crystal	symmetry	system	observed	theory	remark	result
Sn2F	I41/amd	no spin	-	r²SCAN+rVV10	-	formation energy -1.09 eV per atom
YRhWO6	P21/c	-	-	r²SCAN+rVV10	-	magnetic moment 0.00 μB per atom
rutile-type vanadium difluoride	-	-	-	r²SCAN+U+rVV10	-	largest atomic moment 2.26 μB; magnetisation 0.00 T; lead of parallel spins over the best other order -4 meV per magnetic atom
tetragonal NiAs₂O₄	P4₂/mbc, no. 135	-	-	r²SCAN+U	-	formation energy -1.36 eV per atom
hexagonal Li₅SbSe	P6₃/mmc, no. 194	-	-	r2SCAN	-	formation energy -1.00 eV per atom
orthorhombic V₄Co₂AlB₁₂	Immm, no. 71	-	-	r2SCAN	-	volume 7.8 Å³ per atom
tetragonal ordered CuSn₁.₅Si₀.₅N₂	P-42₁m, no. 113	-	-	r²SCAN+rVV10	-	volume 18.1 Å³ per atom
tetragonal SrCa₂In₂N₄	I4₁/acd, no. 142	no spin	-	r2SCAN	-	computed least direct gap 1.17 eV
trigonal Mg₃SnP₂Se₂	P3m1, no. 156	-	-	r²SCAN+rVV10	-	volume 25.8 Å³ per atom
monoclinic LaNb₃Ga₂B₄	C2/c, no. 15	-	-	r2SCAN	-	magnetic moment 0.00 μB per atom
monoclinic Bi₂NbO₅	P2/c, no. 13	-	-	r²SCAN+rVV10	-	volume 14.8 Å³ per atom
triclinic Cu₁₁O₈(AsO₄)₂	P-1, no. 2	-	-	HSE06	-	computed band gap 1.94 eV
monoclinic SrTiO	P2/c, no. 13	-	-	PET-OMat, harmonic, on a structure that the potential relaxed and DFT didn't	-	lowest optical phonon at Γ (negative if imaginary) by a learned potential -6 cm⁻¹; highest phonon at Γ without the LO shift by a learned potential 466 cm⁻¹; lowest phonon among the waves that double the cell (negative if imaginary) by a learned potential -9 cm⁻¹; top of the phonon spectrum by a learned potential 466 cm⁻¹
tetragonal EuCo₂C₂	I4/mmm, no. 139	-	-	r2SCAN	-	density 8.30 g/cm³; energy above competing phases 62 meV/atom; cohesive energy 5.46 eV/atom; states at Fermi level 0.30 per eV per atom
cubic BaMo₄Sb₁₂	Im-3, no. 204	-	-	r2SCAN	-	density 7.12 g/cm³; energy above competing phases 128 meV/atom; cohesive energy 3.28 eV/atom; states at Fermi level 0.28 per eV per atom
orthorhombic K₂TlBi₂F₁₀	Pmmm, no. 47	(101) facet	-	r2SCAN	-	ionization energy 6.65 eV
orthorhombic tungsten tetraboride	Immm, no. 71	-	WB4 (P63/mmc): density = 10.158 g/cm³	r2SCAN	-	density 8.83 g/cm³; energy above competing phases 127 meV/atom; cohesive energy 6.67 eV/atom; states at Fermi level 0.07 per eV per atom
ScAlSiO5	Pna21	-	-	r2SCAN	-	volume 12.7 Å³ per atom
orthorhombic zirconium nitride bromide	Pmmn, no. 59	-	-	r²SCAN+rVV10	-	density 4.77 g/cm³; energy above competing phases 43 meV/atom; cohesive energy 5.99 eV/atom
orthorhombic Gd₂CrNiSi₄	Pmmn, no. 59	-	-	r2SCAN	-	volume 17.1 Å³ per atom
orthorhombic ordered Sr₀.₅Ca₀.₅AuAs	Pmma, no. 51	-	-	r²SCAN+rVV10	-	volume 23.2 Å³ per atom
tetragonal MgTiTe	P4/nmm, no. 129	-	-	r²SCAN+rVV10	the magnetic order is undecided	magnetic moment 0.00 μB per atom
monoclinic MgAl₂SiN₄	Pc, no. 7	-	-	HSE06	-	computed least direct gap 5.50 eV; density 3.22 g/cm³
monoclinic Fe₂SBr₂	C2, no. 5	-	-	r²SCAN+rVV10	-	largest atomic moment 3.22 μB; magnetisation 0.00 T; lead of parallel spins over the best other order -162 meV per magnetic atom
Fr2BiCu3F11	Cm	-	-	r²SCAN+U	-	gain of a spin spiral over the lowest collinear order 1.4 meV per magnetic atom; angle from collinear of the spiral's nearest spins that turn 73 °
cubic ZrCoRhIn	F-43m, no. 216	-	-	r2SCAN	-	shear modulus 72 GPa; Young's modulus 188 GPa
Cs4CuGaTe4	P-42m	-	-	r²SCAN+rVV10	-	shear modulus 6 GPa; Young's modulus 17 GPa
orthorhombic TiTaB₄	Immm, no. 71	-	-	r2SCAN	-	computed band gap 0.00 eV
rhombohedral Mn₃PdF₈	R-3, no. 148	-	-	HSE06	-	formation energy -2.51 eV per atom
monoclinic VSe₅	C2, no. 5	-	-	r²SCAN+rVV10	-	density 5.02 g/cm³; energy above competing phases 101 meV/atom; cohesive energy 3.41 eV/atom
monoclinic Ni₃GaAl	C2/m, no. 12	-	-	r2SCAN	-	volume 11.5 Å³ per atom
triclinic Ni₃VO₅	P-1, no. 2	-	-	r²SCAN+U	-	formation energy -1.63 eV per atom